First-principles data

Li2AgF4 (space group P21/c) by constrained RPA (on PBEsol's bands without spin) -> Hubbard parameter U of the frontier d bands in the constrained random-phase approximation 2.5 eV, U/W for the frontier d manifold in the constrained random-phase approximation 1.48, energy cost of moving an electron between two ions divided by the hopping broadening of its orbitals 1.42
BaRuO4 (space group I41/a), bands: r2scan by constrained RPA (on r2SCAN's bands without spin) -> Hubbard parameter U of the frontier d bands in the constrained random-phase approximation 3.4 eV, Hund's exchange JH of the frontier d bands from constrained RPA 0.22 eV, U/W for the frontier d manifold in the constrained random-phase approximation 5.45, energy cost of moving an electron between two ions divided by the hopping broadening of its orbitals 6.82